Q: What does DFT-r2SCAN give for the (110) surface of Ti2TaZn [P4/mmm] (6.8 Å film) (remark: doubtful: the cells may differ in a second way, such as a distortion that only some of them made, so their differences needn't come from the stated change)?
A: The WF is 4.4 eV.